Calculated properties

According to rev-vdW-DF2, the band of the O-H stretch of hydrogen-bonded OH bonded to Si (the lower in wavenumber of 2 such; 2 modes per cell) at the reacting site before the step O-H* + SiMe3(NMe2) → O-SiMe3* + HNMe2 on α-quartz SiO₂(0001) surface with 9.7 geminal silanols/nm² (lateral cell size 1.4 nm²) (remark: not checked against measurements) has an infrared intensity (per cell, field normal to the surface) of 11 km/mol.